DFT results

Ti-terminated rock-salt TiN(111) barrier layer of 7 atomic planes between bcc W(110) leads, ordered bottom → top, 10:9:10 lateral supercell, strained ≤1.3%, close-packed directions in parallel
functional: r²SCAN
remark: an idealized interface
net Bader charge per area of the lower W: -6.5 e/nm²
net Bader charge per area of the TiN: 12.9 e/nm²
net Bader charge per area of the upper W: -6.5 e/nm²